Computed values

amorphous InGaZnO4, O atom (of a hydroxyl; neighbours Zn at 1.93 Å (which has 4 O), In at 2.08 Å (6 O); H at 0.986 Å; 0.99 Å from the defect) at interstitial H (charge +1; as a hydroxyl; nearest metals Zn at 2.5 Å, In at 2.6 Å, Ga at 3.0 Å, In at 3.0 Å and In at 3.2 Å), 1 eV broadening, energy scale calibrated to ZnO's measured peak by r2SCAN with a full core hole (remark: such values missed their lab check; a learned potential made the glass; includes a lasting rearrangement of the glass) → O K-edge absorption onset at a cross section of 0.25 Mb 533.20 eV, center of gravity of the O K-edge absorption from 528 to 548 eV 539.46 eV, energy of the absorption maximum in the single-peaked O K-edge spectrum 538.9 eV